compound, system, method, remark, result
"iPrOH adsorbed on bare NiSi(010), in the setting Pnma, whose b is the shortest axis", "coverage 0.89 per nm², intact", rev-vdW-DF2, "not checked against measurements; the thin slab distorts; the surface is metastable, as it has a lower form", "energy of adsorption, negative when adsorption is favorable -1.06 eV"
gaseous GaHF⁻, "singlet, anion of: fluorohydridogallium", ωB97X-D3(BJ), -, Ga Hirshfeld charge -0.26 e; H Hirshfeld charge -0.28 e; F Hirshfeld charge -0.46 e
gaseous SbO2F⁺, "doublet, cation of: fluorodioxoantimony", ωB97X-D3(BJ), -, "harmonic vibrational wavenumber (mode 1 of 6, in increasing order) 147 cm^-1; harmonic vibrational wavenumber (mode 2 of 6, in increasing order) 150 cm^-1; harmonic vibrational wavenumber (mode 3 of 6, in increasing order) 193 cm^-1; harmonic vibrational wavenumber (mode 4 of 6, in increasing order) 690 cm^-1; harmonic vibrational wavenumber (mode 5 of 6, in increasing order) 742 cm^-1; harmonic vibrational wavenumber (mode 6 of 6, in increasing order) 924 cm^-1"
gas-phase protolysis Ir(C2H4)2Cp + CH3OH → Ir(C2H4)2(CH3O) + CpH, -, r2SCAN-D4//ωB97X-D3(BJ), the same calculation in ωB97M-V missed its lab check on activation energies; the saddle lies below the separated products, singlet TS enthalpy relative to isolated reactants (T = 298 K) 86.8 kJ/mol